DFT results

When RbAuBr2 (I-42m) is calculated with DD-r²SCANH with spin-orbit coupling, the calculated Eg is 4.21 eV.

We ran HSE06 on PbSnF8 (C2/c) and found that its calculated Eg is 3.64 eV.

We ran r2SCAN on K2Al2As2O7 (P-3m1, no. 164) and found that its calculated Eg is 4.47 eV.

When RbCu2IBr2 (Cmcm) is calculated with HSE06, the calculated Eg is 3.49 eV.

We ran HSE06 on CsSnAs (P63mc, no. 186) and found that its calculated Eg is 0.64 eV.

In experiments on Co2O3 (phase not stated), the band gap is 1.8 eV (approximate value). We ran r²SCAN+U on corundum-type Co2O3 and found that its calculated Eg is 2.34 eV.

We ran r²SCAN+U on V2O3F3 (P1, no. 1) and found that its calculated Eg is 0.93 eV.

When SrCrSi2O6 (P4/m) is calculated with r²SCAN+U, the calculated Eg is 2.82 eV.

When Cs2PbSeBr6 (I4/m, no. 87) is calculated with r²SCAN+rVV10, the calculated Eg is 1.16 eV.

We ran PBE on Rb2S3 (Cmc21, no. 36) and found that its calculated Eg is 1.30 eV.

We ran PBEsol on Sr2FeGaO5 (Ima2, no. 46) and found that its calculated Eg is 0.00 eV.

We ran HSE06 on Y2BiAlO6 (Cmc21, no. 36) and found that its calculated Eg is 4.53 eV.